Simulation summary

Compound & Space group & System & Functional & Longest distance from Mn to its first shell of neighbours [Å] & Strain normal to the (001) plane [%] \\
\hline
MnFePtNi & Pmm2 & -1% biaxial strain in the (001) plane & GGA-PBE & 2.842 & 0.944 \\